Task: estimate the r²SCAN result for Mn migration by the interstitial mechanism in HfSiO4 [I41/amd] (path: the lowest for long-range travel along one line, charge +3) (remark: not checked against measurements).
Answer: migration energy 0.71 eV and migration volume (positive if pressure raises the barrier) 0.7 Å3